{"formula": "Co6H", "sg": "P-31m, trigonal", "xc": "DFT (r2SCAN)", "bulk modulus [GPa]": 217}
{"formula": "AgZnGaS3", "sg": "Cm", "xc": "r2SCAN+rVV10", "volume [Å³ per atom]": 20.6}